Simulation summary

hexagonal Sr6PtBi2 in P-62m
functional: DFT (PBEsol)
density of states within about 0.4 eV of the Fermi level: 0.630 states/eV per atom

alpha-quartz SiO2 in P3_221, silicon-site iridium (Ir_Si), 1-in-9 replacement
functional: DFT (PBEsol)
substitution energy: 10.0 eV